Computed values

| crystal | symmetry | case | method | remark | result |
|---|---|---|---|---|---|
| Ge(111), with one H on each top Ge atom | - | etch step (*Ge)3Ge(OCH3) + HCl(g) → (*Ge)2GeCl(OCH3) + *GeH (HCl breaking the Ge-Ge back bond), 1.25 nm² cell | transition-state theory on HSE06-D3(BJ)//r2SCAN+rVV10 | r2SCAN+rVV10 missed its lab check on barriers | lg(r/s⁻¹) per free surface site at 25 °C, starting from the gas at a pressure of 1 Torr -23.6; lg(r/s⁻¹) per free surface site at 250 °C, starting from the gas at a pressure of 1 Torr -12.2; lg(r/s⁻¹) per free surface site at 600 °C, starting from the gas at a pressure of 1 Torr -6.0; log10 of the surface reaction rate constant in s⁻¹ at 25 °C, from the adsorbed state -21.4; log10 of the surface reaction rate constant in s⁻¹ at 250 °C, from the adsorbed state -6.8; log10 of the surface reaction rate constant in s⁻¹ at 600 °C, from the adsorbed state 1.0 |
| amorphous In-Ga-Zn oxide (In:Ga:Zn = 5:1:6) | - | O atom (bonded to 2 In, 1 Ga and 1 Zn; 3.26 Å from the defect) at interstitial H (charge -1; as a hydroxyl; nearest metals Zn at 2.3 Å, Zn at 2.6 Å, In at 2.7 Å, In at 2.9 Å and In at 2.9 Å) | r²SCAN | such values missed their lab check; a learned potential made the glass; it may ionize in a larger cell; metals trap two of the electrons, and in HSE06 such forms are almost never as stable as charge +1; includes a lasting rearrangement of the glass | NQCC C_Q for ¹⁷O -3.07 MHz; asymmetry η$_{Q}$ of the quadrupole coupling tensor 0.27 |
| zinc blende GaN with Mg on 16.7% of the cation sites and Ta on 8.33% of the cation sites | - | stress-free, one quasi-random Ga36Mg8Ta4N48 cell | GGA-PBEsol | not checked against measurements | energy relative to the wurtzite-type (B4) structure 74.6 meV per formula unit |
| hydroxylated α-cristobalite SiO$_{2}$(101) (single silanols, 4.9 OH/nm²) | - | reaction In-O-H* + AlMe3 → In-O-AlMe2* + CH4 (next cycle's ligand exchange; following O-H* + InMe3 → O-InMe2* + CH4 and then O-InMe2* + H2O → O-InMe(OH)* + CH4 and then O-InMe(OH)* + H2O → O-In(OH)2* + CH4; the grafted In is bonded to one O and one OH of the surface), simulation box cross-sectional area: 1.63 nm2 | r2SCAN+rVV10 | the starting surface has a lower form | shift in the cell's dipole toward the vacuum after the step and purge of any gaseous product, referenced to the pre-step surface -0.39 e Å |
| gaseous Cu(nacnac)(N2) | - | name: (N,N'-dimethyl-2,4-pentanediiminato)(dinitrogen)copper | ωB97M-V without VV10//ωB97X-D3(BJ) | not checked against measurements | α$_{iso}$ (static, electronic) 22.6 Å³ |
| cubic trimolybdenum silicide (Mo$_{3}$Si) | Pm$\bar{3}$n | tungsten diffusing by the vacancy mechanism, on the Mo sublattice, in a pair with one Mo vacancy | optB86b-vdW on r2SCAN geometries | not checked against measurements; an upper bound; activation energies built on it missed their lab check | diffusion barrier along [100] 3.08 eV; upper bound on the migration barrier for three-dimensional diffusion 3.25 eV; E$_{saddle}$,max (solute hops) − E$_{min}$ (solute–vacancy pair) 1.45 eV |
| the aqueous cleavage of the Si-Si bond of SiH3-SiH3 (a cluster model of silicon) by OH⁻ | - | 4 further explicit waters, etchant at 1 mol/L, associative path | ωB97M-V/SMD//B3LYP-D4 | this method missed its lab check | ΔE$_{elec}$ of the product complex vs. separated reactants -129.9 kJ/mol |
| NiAl | Pm-3m | randomly placed Cl atoms on Ni sites, 2.8 per 100 lattice sites, or 6% of the Ni sites, atoms at rest, averaged over directions | PBEsol + Kubo-Greenwood | - | residual resistivity ρ$_{0}$ 45.4 μΩ-cm; residual resistivity per unit defect concentration 16 μΩ cm per % of sites |
| otherwise H-terminated Si(110) | - | band of the Si-H stretch of SiH bonded to three Si (4 modes per cell) at the reacting site after the step SiCl4(g) → SiCl3* + Cl* (at two bonded surface atoms (bare Si and bare Si)), computational cell 1.3 nm² in area | r2SCAN+rVV10 | not checked against measurements; the product may have lower forms | out-of-plane IR intensity per cell 14 km/mol |
| surface reaction Ta(CH$_{3}$)Cl$_{2}$(a) → Ta(CH$_{3}$)Cl(a) + Cl(a) on the N termination of ε-TaN(10$\bar{1}$1) | - | - | optB88-vdW//rev-vdW-DF2 | the same calculation in rev-vdW-DF2 missed its lab check | activation energy (E$_{a}$) relative to the adsorbed reactant state 0.22 eV |
| protonolysis reaction Ti(NH$_{2}$)$_{2}$Cl$_{2}$(g) + NH$_{3}$(g) → Ti(NH$_{2}$)$_{3}$Cl(g) + HCl(g) | - | - | transition-state theory with Eckart tunneling on ωB97M-V//ωB97X-D3(BJ) | this method missed its lab check on rates | log10 of the fraction of collisions leading to reaction at 100 °C (high-pressure limit) -12.4; log10 of the fraction of collisions leading to reaction at 200 °C (high-pressure limit) -10.8; log10 of the fraction of collisions leading to reaction at 300 °C (high-pressure limit) -9.6; log10 of the fraction of collisions leading to reaction at 400 °C (high-pressure limit) -8.8 |
| a-InGaZnO (In:Ga:Zn = 2:3:1) | - | O atom (neighbours Zn at 1.92 Å (which has 4 O), Ga at 1.95 Å (4 O), In at 2.19 Å (5 O), In at 2.46 Å (6 O); 2.85 Å from the defect) at an O vacancy (charge 0; the missing O was bonded to 1 In and 2 Ga; nearest metals Ga at 1.6 Å, In at 1.7 Å, Ga at 2.2 Å, Zn at 2.9 Å and In at 3.1 Å) | r2SCAN with half a core hole | such values missed their lab check; a learned potential made the glass | O K-edge absorption onset shift relative to the same atom without the defect -0.08 eV; shift in the center of gravity of the O K-edge absorption relative to the same atom without the defect 0.02 eV |
| electron-impact ion-pair formation from gas-phase Sb(C(CH3)3)Cl$_{2}$, e⁻ + Sb(C(CH3)3)Cl$_{2}$ → SbCl$_{2}$⁻ + (CH3)3C⁺ + e⁻ | - | - | ωB97M-V//ωB97X-D3(BJ) | not checked against measurements; a ground state's spin is unsure | thermodynamic energy threshold E$_{thr}$ at 0 K 6.97 eV |
| (2×1) Si$_{0.5}$Ge$_{0.5}$(100) with one hydrogen atom chemisorbed on each atom of the surface dimers | - | etch step H2O2(g) → H2O (near the surface, with no covalent bond to it) + O (on a further Ge and its neighbour Si), with the surface's Ge-Si parted (the first reaction of H2O2 near the Si-Si back bond of (*GeH)(*Si)2SiH), near the site: one Si that starts bonded to Si at 2.35, Ge at 2.38, Ge at 2.40 and Ge at 2.41 Å, 1.22 nm² cell | r2SCAN+rVV10 | a structure isn't fully relaxed; one random arrangement of the alloy | ΔE$_{ZPE}$, adsorbed reactant to TS -0.07 eV; ΔE$_{ZPE}$ of the transition state vs. separated reactants -0.04 eV |
| Ta4N5 | I4/m | added In atom, having taken the site of one Ta, which it pushed off | r²SCAN | - | q$_{Bader}$(In) 1.78 e; In magnetic moment 0 Bohr magnetons; relaxation volume 12.6 Å³; shortest In-N interatomic distance 2.18 Å |
| Ni(CO)$_{4}$_ad on the NiSi(111) facet terminated by both Ni and Si and already bearing CH$_{3}$ at a surface density of 3.5 nm⁻² | - | slab area 1.16 × 10⁻¹⁴ cm² per cell | r2SCAN+rVV10//rev-vdW-DF2 | the same calculation in rev-vdW-DF2 missed its lab check on clean surfaces | ΔE$_{ads}$ (negative for stable adsorption) -0.43 eV |
| alpha-gallium nitride | - | substitutional tin impurity at the gallium site complexed with a substitutional boron impurity at the gallium site, charge +1, C1 symmetry, local vibrational mode: the 3rd highest of 7 | RPBE at r2SCAN's lattice | may lie within the host's longitudinal optical band | harmonic vibrational frequency 747 cm⁻¹ |
| amorphous In-Zn-O with In:Zn = 2:1 | - | O atom (of a hydroxyl; neighbours In at 2.21 Å (which has 5 O), In at 2.25 Å (6 O), In at 2.45 Å (6 O); H at 0.975 Å; 0.98 Å from the defect) at interstitial H (charge +1; as a hydroxyl; nearest metals In at 2.6 Å, In at 2.6 Å, In at 2.6 Å, In at 2.7 Å and Zn at 2.8 Å), broadening width 1 eV, energies corrected to reproduce the experimental peak in ZnO | r2SCAN with a full core hole | such values missed their lab check; a learned potential made the glass; includes a lasting rearrangement of the glass | photon energy at which the O K-edge absorption cross section first reaches 0.25 Mb 533.03 eV; O K-edge absorption centroid position in the 528–548 eV window 539.19 eV; O K-edge XAS peak position (1st of 3 peaks) 535.7 eV; energy of the 2nd of 3 maxima in the oxygen K-edge X-ray absorption spectrum 538.3 eV; O K-edge absorption peak energy (3rd of 3 peaks) 546.1 eV |
| initially clean Ag(111) after adsorption of 1.2 Br atoms per nm² | - | reaction 1/2 Br2(g) → Br(surface), periodic surface cell, 0.86 nm² in area | r2SCAN+rVV10 | this method missed its lab check | ΔE$_{r}$ averaged over coverage from 0 to this value -1.96 eV |
| gas-phase ligand exchange Nb((CH3)3CN)(N(CH3)2)3 + Si2H6 → NbH((CH3)3CN)(N(CH3)2)2 + CH3N(CH3)SiH2SiH3 | - | - | ωB97X-D3(BJ) | - | Nb-H bond length in the first product (bond formed by the reaction) 1.81 Å; Mayer bond order of the first product's new niobium–hydrogen bond 0.94; Hirshfeld charge q(Nb) in the first product 0.69 e; newly formed Si–N bond distance in product 2 1.72 Å; Mayer bond order (MBO) of the newly formed Si–N bond in the second product 1.12; net charge on the second product's reaction-site silicon from Hirshfeld population analysis 0.26 e |
| reaction MoO2(acac)2* + O* → MoO2(CH3C(O)CHC(CH2)O)(acac)* + OH* on Mo(111) | - | acac: acetylacetonate | optB88-vdW//rev-vdW-DF2 | the same calculation in rev-vdW-DF2 missed its lab check | E$_{a}$ relative to separately adsorbed reactants 0.87 eV |
| gas-phase oxidative addition RhCp + H2S → RhHCp(SH) | - | - | transition-state theory with Eckart tunneling on PW6B95-D3(BJ)//ωB97X-D3(BJ) | the same calculation in ωB97M-V missed its lab check on rates; in ωB97M-V at 300 °C it's limited by collisions, so only an upper bound; part of the path wasn't followed, so the barrier may be higher; needs a change of spin, so may be far slower; overstated, as the saddle lies below the reactants; may be far slower at low pressure | base-10 logarithm of the bimolecular rate constant in cm³ molecule⁻¹ s⁻¹ for the triplet path at 100 °C in the high-pressure limit -9.4; base-10 logarithm of the bimolecular rate constant in cm³ molecule⁻¹ s⁻¹ for the triplet path at 200 °C in the high-pressure limit -9.3; base-10 logarithm of the bimolecular rate constant in cm³ molecule⁻¹ s⁻¹ for the triplet path at 300 °C in the high-pressure limit -9.3; base-10 logarithm of the bimolecular rate constant in cm³ molecule⁻¹ s⁻¹ for the triplet path at 400 °C in the high-pressure limit -9.3 |
| a C dangling bond (backed by three C, a C on a Si site of the top layer) with added O near the interface of SiO2 on the polar faces of 4H-SiC (model 4) | - | 1.1 Å into the 4H-SiC from interface 1, the Si face, (0001), of 4H-SiC against SiO2 | r²SCAN | one site in one model; the site was built around H, so may be tight; a lower structure may be missing; the defect moves or rebonds away from this site; not checked against measurements | reaction energy of defect passivation against molecular O$_{2}$, with the Fermi level half the band gap above the 4H-SiC valence band edge (positive if endothermic, negative if exothermic) -1.85 eV; passivation reaction energy (negative if exothermic) from H2O, releasing H2 (Fermi level at mid-gap of 4H-SiC) 0.64 eV |
| gaseous MoH(CH2CHCH2)3 | - | - | ωB97X-D3(BJ) | - | permanent dipole moment 1.17 D |
| one Nb atom on free-standing monolayer 1H-MoS2 with Re in place of one Mo | - | - | RPBE on r2SCAN+rVV10 geometries | not checked against measurements; assumes that the spin changes freely | ΔE‡ for passage through the sheet, relative to the landing site 1.71 eV |
| amorphous Ga-Zn oxide (Ga:Zn = 5:1) | - | O atom (neighbours Ga at 1.82 Å (which has 4 O), Ga at 1.85 Å (4 O), Ga at 1.95 Å (5 O)), defect-free, quenched sample 1, 1 eV broadening, energy scale calibrated to ZnO's measured peak | r2SCAN with a full core hole | such values missed their lab check; a learned potential made the glass | photon energy at which the O K-edge absorption cross section first reaches 0.25 Mb 533.28 eV; O K-edge absorption centroid position in the 528–548 eV window 539.10 eV; O K-edge XAS peak position (1st of 4 peaks) 535.0 eV; energy of the 2nd of 4 maxima in the oxygen K-edge X-ray absorption spectrum 538.6 eV; O K-edge absorption peak energy (3rd of 4 peaks) 541.2 eV; O K-edge XANES peak energy (peak 4 of 4) 545.8 eV |
| B migration at Cu(100) (toward the bulk) | - | 1.7 × 10¹⁴ B atoms/cm², migration from the most favorable site no deeper than 2.15 Å to the most favorable one 2.15–4.3 Å deep | BEEF-vdW + harmonic transition-state theory on rescaled rev-vdW-DF2 geometries and vibrations | not checked against measurements; a host atom moved far off its site; metastable, as a structure with a displaced host atom lies lower; a whole plane shifted sideways, so it may depend on the slab's size | log₁₀(k/s⁻¹) at 200 °C 4.9; log₁₀(k/s⁻¹) at 300 °C 6.3; log₁₀(k/s⁻¹) at 400 °C 7.3 |
| clean In$_{2}$O$_{3}$(111) (bixbyite, space group Ia-3) | - | surface O atom (bonded to 3 In, and to Hf of the adsorbate; 0.3 Å below the adsorbate-free surface's top heavy atom) beside intact adsorbed Hf(NEtMe)4, adsorption density 0.56 nm⁻² | r2SCAN+rVV10 | - | length of the shortest oxygen–indium bond 2.18 Å; distance from O to its farthest bonded In neighbor 2.25 Å; d(O–Hf_ads) 2.19 Å |
| β-Si3N4 | P63/m | Al on Si's site next to Si on N's site, on the N site with 3 Si neighbours at a mean 1.74 Å, net spin 0 μB at charge 0 and 1 μB at charge -1, in a metastable form at charge 0 | r²SCAN | one charge is never the lowest (negative U); the pair isn't bound at some charges; such values missed their lab check | 0 K emission peak width (FWHM) for capture of a CBM electron by the 0 charge state 0.61 eV; emission FWHM at 0 K for hole capture in charge state -1 0.53 eV |
| a-InGaZnO (In:Ga:Zn = 5:1:3) | - | O atom (bonded to 1 Ga and 3 Zn; 2.87 Å from the defect) at interstitial H (charge +1; as a hydroxyl; nearest metals Zn at 2.3 Å, Zn at 2.4 Å, Zn at 2.6 Å, In at 2.8 Å and Zn at 3.0 Å) | r²SCAN | not checked against measurements; a learned potential made the glass; without the cell's charged background, about 0.2 eV higher per unit of positive charge; with the core hole its sign may differ | O 1s BE shift (initial state only) vs. mean O BE of the defect-free film 0.09 eV; initial-state O 1s core-level shift (CLS) from the same atom's binding energy in the pristine structure 0.08 eV |
| monoclinic-phase HfO$_{2}$(010) capacitor with W(110) electrodes and 5.6 excess O atoms per nm² | - | W atom (bonded to 1 C at 2.03 Å, 1 O at 2.55 Å and 9 W at 2.65 to 3.19 Å; bonded to the added C; in the electrode's outer plane) at C on O's site (1.5 Å outside the electrode's outer plane) in a stack | r2SCAN ΔSCF | atoms' shifts narrowly missed their lab check; one small model of the interface | W 4f7/2 BE (vs. E$_{F}$, calibrated to one measured line) 30.98 eV; W 4f core-level shift relative to the mean binding energy inside the defect-free electrode -0.11 eV |
| clean Ti(0001) | - | surface Ti atom (bonded to 9 Ti, and to 2 O of the adsorbate; 0.2 Å above the adsorbate-free surface's top heavy atom; one of 2 alike) beside reacted RuO4 (split into ORu (on Ti) and 3 × O (on Ti)), adsorption density 0.84 nm⁻² | RPBE ΔSCF on r2SCAN+rVV10 geometries | its lab check passed, but had no case like this; other products may be lower | Ti 2p3/2 binding energy (referenced to the Fermi level, calibrated to one measured line) 454.23 eV; Ti 2p3/2 BE shift from the substrate signal 0.49 eV |